Calculations on Mg2FeRuGe2 [Ibam] with r²SCAN yield a Ge NQCC (absolute value) of 15.4 MHz and a highest-frequency Ge NQR line of 2.44 MHz.
With r²SCAN, we obtain for La2RuPN [P4/nmm] an interband ε_2 at 3 eV of 8.2 and an interband ε_2 at 5 eV of 10.
With r2SCAN+rVV10, we obtain for C7H3NF2 [P-1] an electron effective mass along a direction 14° from [011] of 1.5 m0, an electron effective mass m* along a direction tilted 19° from the reciprocal axis a* of 6.0 m0 and an electron effective mass along a direction 13° from [01−1] of 9.8 m0.
With r²SCAN, we obtain for PtIn6Ge2O9 [Fm-3m] a nearest-neighbour Ge–O distance of 1.76 angstrom, a nearest-neighbour In–O distance of 2.32 angstrom and a nearest-neighbour Pt–In distance of 2.64 angstrom.
With r²SCAN, we obtain for CuAu5Al [Cmcm] a Bader volume averaged over Cu sites of 12.4 Å3, a Bader volume averaged over Au sites of 19.9 Å3 and a Bader volume averaged over Al sites of 6.3 Å3.
Calculations on Rb3Tl2AgBr6 [C2/m] with r2SCAN+rVV10 yield a computed min. direct gap of 3.61 eV and a computed E_g (with SOC) of 3.38 eV.
With r²SCAN, we obtain for spinel Lu2MgS4 an EFG asymmetry parameter η at the S site of 0.00, a S NQCC (absolute value) of 4.48 MHz and a highest-frequency S NQR line of 2.24 MHz.
Calculations on Sc6Rh5Zn [Immm] with r²SCAN yield a volume per atom of 16.8 Å³ per atom.
With r²SCAN, we obtain for Ta5Ga3 [I4/mcm] a DOS at E_F of 0.52 per eV per atom.
With r²SCAN, we obtain for Y3Ir3Zn [Cmcm] an absorption cross section per particle volume (C_abs/V) for a small sphere immersed in water, 400 to 700 nm of 16 μm²/μm³ and an absorption cross section per particle volume (C_abs/V) for a small sphere immersed in water, 700 to 1350 nm of 4.5 μm²/μm³.
With r²SCAN, we obtain for HoRu2SiC [Cmcm] an interband ε_2 at 3 eV of 16 and an interband ε_2 at 5 eV of 8.4.
With r²SCAN, we obtain for Y5Pd4Zn [P4/mmm] a R at λ = 450 nm of 33 %, a R at λ = 550 nm of 48 %, a R at λ = 633 nm of 57 % and a R at λ = 650 nm of 58 %.
Calculations on 119Sn Mössbauer spectroscopy of Ca2Ir3PtSn4 [P-4m2] with r²SCAN yield a site-averaged isomer shift δ_IS (CaSnO3 or SnO2 reference) of 1.55 mm/s.
With r²SCAN, we obtain for LuYO3 [Pnma] a ΔH_f of -3.79 eV/atom.
Calculations on La3Cu4Si4 [Immm] with r²SCAN yield a bare Drude plasma energy of 2.65 eV, a smallest principal value of unscreened ħω_p of 2.15 eV, a lowest plasmon energy ħω_pl of 14.25 eV, an α_s (opaque sample) of 50 %, a fraction of daylight transmitted by a 10-nm-thick film of 23 % and a width of the photon-energy range with hyperbolic dispersion of 0.00 eV.
Calculations on KLiCeO3 [P21/m] with r²SCAN yield an electron mass parallel to the b-axis of 11 m0.
Calculations on Na2Sc(CO3)(PO4) [P21/m] with r²SCAN yield a volume per atom of 13.1 Å³ per atom.
Calculations on Mn2FeAl3 [P4/mmm] with r²SCAN yield a net spin moment of 0.50 μB/atom.
Calculations on C4H10Co2Cs2O12P4 [P21/c] with r2SCAN+rVV10 yield an average on-site plus induced spin moment μ_s per Co of 3 μB.
Calculations on Ag2CdGaF8 [P2/m] with r2SCAN shifted to the HSE06 gap yield a refractive index in the long-wavelength limit of 2.14, a high-frequency dielectric constant of 4.56, a refractive index at 589 nm of 1.47, a long-wavelength Δn of 1.326, a birefringence Δn at 589 nm of 0.589 and a photon energy at which the direct absorption coefficient reaches 1 μm⁻¹ of 0.97 eV.
Calculations on Li2MgVF6 [R3] with r2SCAN+U yield a site-resolved magnetic moment (V) of 2.28 μB.
Calculations on CoMn3O8 [P63mc] with r2SCAN+U yield a m_h (∥ ab) of 5.7 m0 and a m*_h,∥c of 9.6 m0.
With r²SCAN, we obtain for Cr2FeB2 [Immm] a bare Drude plasma energy of 2.90 eV, a smallest principal value of unscreened ħω_p of 2.61 eV, a lowest plasmon energy ħω_pl of 11.09 eV, an α_s (opaque sample) of 43 %, a fraction of daylight transmitted by a 10-nm-thick film of 17 % and a width of the photon-energy range with hyperbolic dispersion of 0.00 eV.
Calculations on TiCu4ZnAl2 [I41/amd] with r²SCAN yield a nearest-neighbour Cu–Al distance of 2.57 angstrom, a nearest-neighbour Cu–Zn distance of 2.57 angstrom and a nearest-neighbour Ti–Cu distance of 2.58 angstrom.
Calculations on Ba2Ga3Al6 [P-62m] with r²SCAN yield a bare Drude plasma energy of 3.39 eV, a smallest principal value of unscreened ħω_p of 3.33 eV, a lowest plasmon energy ħω_pl of 12.16 eV, an α_s (opaque sample) of 40 %, a fraction of daylight transmitted by a 10-nm-thick film of 14 % and a width of the photon-energy range with hyperbolic dispersion of 0.00 eV.
With r²SCAN, we obtain for WMo2 [P-1] an elastic constant C44 of 137 GPa, an elastic constant C55 of 152 GPa, an elastic constant C66 of 153 GPa, an elastic constant C14 of 0.3 GPa, an elastic constant C15 of 0.1 GPa and an elastic constant C16 of -0.1 GPa.
With HSE06, we obtain for Rb2MnCrS4 [Fddd] a computed E_g of 1.90 eV.
With r²SCAN, we obtain for V5W5Cr2 [C2/m] a ΔH_f of -0.01 eV/atom.
Calculations on Fr5IBr4 [Immm] with r2SCAN+rVV10 shifted to the HSE06 gap yield a refractive index in the long-wavelength limit of 1.67, a high-frequency dielectric constant of 2.79, a refractive index at 589 nm of 1.70, a long-wavelength Δn of 0.001, a birefringence Δn at 589 nm of 0.001 and an Abbe's number of 33.
With r2SCAN+rVV10, we obtain for LaAg3Cl6 [R-3] a Cl NQCC (absolute value) of 5.14 MHz and a highest-frequency Cl NQR line of 2.74 MHz.
Calculations on YSc2RhIn3Ge2 [Amm2] with r²SCAN yield a R at λ = 450 nm of 53 %, a R at λ = 550 nm of 50 %, a R at λ = 633 nm of 49 % and a R at λ = 650 nm of 49 %.
With r2SCAN + SOC, we obtain for Heusler Ru2MnSn a magnetocrystalline anisotropy constant of 3.38 MJ/m³ and a magnetic anisotropy energy (MAE) of 1.3 meV per magnetic atom.